Computed values

Within r2SCAN + defect scattering theory, substitutional S (S_Sc) in the off-centre configuration in cubic Al$_{3}$Sc (scandium trialuminide) (space group Pm$\bar{3}$m, #221) (remark: not checked against measurements) is found to have a residual resistivity in the dilute limit of 21.5 μΩ cm per at.%.

An interstitial C atom (C$_{i}$) in cubic Ta (elemental tantalum) (space group Im$\bar{3}$m, #229) was studied in PBEsol + defect scattering theory, where its residual resistivity in the dilute limit equals 4.81 μΩ cm per at.%.

A substitutional Ag dopant (Ag$_{Au}$) in cubic Au (gold) (space group Fm$\bar{3}$m, #225) was studied in RPBE + defect scattering theory (remark: spin-orbit coupling would change it), where its residual resistivity in the dilute limit equals 0.253 μΩ cm per at.%.

Within RPBE + defect scattering theory, interstitial Rh (Rh$_{i}$) in orthorhombic RhSi (rhodium monosilicide) (space group Pnma, #62) (remark: not checked against measurements; only the initial slope, as a whole at.% may add far less; may depend on the cell's size) is found to have a residual resistivity in the dilute limit (averaged over directions) of 347 μΩ cm per at.%.

Within LAK + defect scattering theory, Re incorporated on the Al sublattice (Re$_{Al}$) in tetragonal CuAl$_{2}$ (copper dialuminide) (space group I4/mcm, #140) (remark: not checked against measurements) is found to have a residual resistivity in the dilute limit (averaged over directions) of 20.4 μΩ cm per at.%.

Within LAK + defect scattering theory, a substitutional As dopant (As$_{Al}$) in cubic Al (aluminium) (space group Fm$\bar{3}$m, #225) is found to have a residual resistivity in the dilute limit of 2.22 μΩ cm per at.%.

Within r2SCAN + defect scattering theory, Cl on Si's site in WSi2 (space group I4/mmm) (remark: not checked against measurements; only the initial slope, as a whole at.% may add far less) is found to have a residual resistivity in the dilute limit (averaged over directions) of 204 μΩ cm per at.%, a residual resistivity in the dilute limit (along a) of 129 μΩ cm per at.% and a residual resistivity in the dilute limit (along c) of 355 μΩ cm per at.%.

Within PBEsol + defect scattering theory, Ag on Ru's site in Ru (space group P63/mmc) is found to have a residual resistivity in the dilute limit (averaged over directions) of 4.59 μΩ cm per at.%.

Off-center Nb on Co's site in CoSi2 (space group Fm-3m) was studied in RPBE + defect scattering theory (remark: not checked against measurements), where its residual resistivity in the dilute limit equals 19.0 μΩ cm per at.%.

Within PBEsol + defect scattering theory, B on Si's site in PtSi (space group Pnma) (remark: not checked against measurements; the crystal distorts easily, so it may depend on the cell; may not be converged with the cell's size) is found to have a residual resistivity in the dilute limit (averaged over directions) of 10.6 μΩ cm per at.%, a residual resistivity in the dilute limit (along a) of 8.56 μΩ cm per at.%, a residual resistivity in the dilute limit (along b) of 10.7 μΩ cm per at.% and a residual resistivity in the dilute limit (along c) of 12.6 μΩ cm per at.%.

Within LAK + defect scattering theory, an interstitial S atom (S$_{i}$) in cubic Ag (metallic silver) (space group Fm$\bar{3}$m, #225) is found to have a residual resistivity in the dilute limit of 9.29 μΩ cm per at.%.

Within r2SCAN + defect scattering theory, Nb incorporated on the Mo sublattice (Nb$_{Mo}$) in tetragonal MoSi$_{2}$ (moly disilicide) (space group I4/mmm, #139) (remark: not checked against measurements; only the initial slope, as a whole at.% may add far less; may not be converged with the cell's size) is found to have a residual resistivity in the dilute limit (averaged over directions) of 24.0 μΩ cm per at.%, a residual resistivity in the dilute limit (along a) of 31.0 μΩ cm per at.% and a residual resistivity in the dilute limit (along c) of 9.93 μΩ cm per at.%.